DFT results

| compound | space group | system | method | remark | result |
|---|---|---|---|---|---|
| LiNbO3-type magnesium titanate | - | Al-on-Ti substitution | r²SCAN with HSE06 band edges | further charges may be stable | unpaired-electron count n_unp at a net charge of 0 1; unpaired-electron count n_unp at a net charge of -1 0.00 |
| indium vanadate | Cmcm | Mo-on-vanadium substitution | r²SCAN with HSE06 band edges | further charges may be stable | unpaired-electron count n_unp at a net charge of +1 0.00; unpaired-electron count n_unp at a net charge of 0 1 |